Calculated properties

Compound & Symmetry & System & Theory & Remark & Result & observed \\
\hline
3C-silicon carbide & F-43m & - & DFT-PBE & - & longitudinal wave velocity of the polycrystalline aggregate 12.08 km/s; transverse wave speed c_T in a polycrystalline solid 7.657 km/s; θ_D^el 1143 K & longitudinal speed of sound 11.2 km/s (cubic), Debye temperature 1200 K (3C); SiC (phase not stated): transverse speed of sound 7750 m/s, or 7.75 km/s (ceramic, ultrasonic pulse-echo) \\
ordered Mg0.5Zn0.5O (11-20) surface & P3m1 & d_slab = 4.9 Å & DFT-PBEsol & - & average nearest-neighbour interatomic distance 1.908 Å; film thickness t from the outermost nuclear positions 3.296 Å; minimum interatomic distance 1.868 Å & - \\
Ge4 H1 & - & isolated sheet, outermost H replaced by Br & MS2 & - & CBM depth below vacuum 5.31 eV & - \\
dhcp Al & P63/mmc & (0001) surface, 11.8 Å film & DFT-r2SCAN & - & average nearest-neighbour interatomic distance 2.808 Å; film thickness t from the outermost nuclear positions 9.399 Å; minimum interatomic distance 2.808 Å & - \\
rhombohedral arsenic & - & - & DFT (LDA) & - & cell parameter a 3.772 Å; cell length c 9.996 Å; theoretical density 6.059 g/cm^3; average nearest-neighbour interatomic distance 2.525 Å; mean nearest-neighbour (NN) distance of arsenic for a coordination number of 6 2.760 Å & a = 3.754, c = 10.52 Å, density 5.72 g/cm³ (grey metallic (rhombohedral)) \\
hafnium aluminum nitride (Hf4AlN3) & P63/mmc & neutral N-site vacancy (site 2 of 2), 48 atoms per supercell, pure elements as reference & PET-MAD-S 1.6 (machine-learned potential) & - & energy of formation 3.49 eV & - \\
Mo2 S1 Se7 W2 & Cm & vanadium replacing Mo (site 2 of 2), V doping level: 12.5% & r²SCAN+D3(BJ) & doubtful & total magnetization of the cell 0.200 μB; largest atomic spin magnetic moment 0.090 μB & - \\
Ru3Ni & Cmc21 & - & MACE-MPA-0 (machine-learned potential) & - & VRH shear modulus G 146.6 GPa; isotropic Young's modulus in the Voigt–Reuss–Hill (VRH) scheme 378.7 GPa & - \\
palladium copper arsenide (PdCu3As2) & P-4m2 & (001) facet, d_slab = 17.7 Å & DFT (LDA) & - & E_surf 0.98 J/m^2 & - \\
ordered Zr0.5Ti0.5N & R-3m & - & DFT-PBEsol & - & density of electronic states g(E) within roughly 0.4 eV on either side of the Fermi level 0.394 states/eV per atom & - \\
calcium bismuth niobium oxide (Ca2BiNbO6) & Amm2 & La replacing Ca, site fraction 1/8 & DFT-HSE06 & - & theoretical HOMO-LUMO gap 1.667 eV; total magnetization of the cell 1 μB; largest atomic spin magnetic moment 0.338 μB & - \\
ordered Hf0.5Zr0.5Si (100) surface & P21/m & d_slab = 10.6 Å & vdW-DF & doubtful: it includes the strain energy of another functional's geometry & E_surf 1.69 J/m^2 & - \\